r2SCAN run on Na2CaHfTe4 [P2/m], +2% biaxial strain in the (010) plane finished: E_strain = 4.735 meV atom⁻¹, mean biaxial stress (tension positive) = 1.198 GPa
MACE-MPA-0 (machine-learned potential) run on MnFe2MgN [P4/mmm], +2% biaxial strain in the (001) plane, other dimensions held finished: E_strain = 9.358 meV atom⁻¹, mean biaxial stress (tension positive) = 6.054 GPa
r2SCAN run on CsLaCdTe3 [Cmcm], +1.5% uniaxial strain along [100], other dimensions held finished: E_strain = 1.067 meV atom⁻¹, tension-positive uniaxial stress = 0.626 GPa
PBEsol run on Cu2NbVO6 [R3], -4.5% uniaxial strain along [0001], other dimensions held finished: E_strain = 14.81 meV atom⁻¹, tension-positive uniaxial stress = -9.505 GPa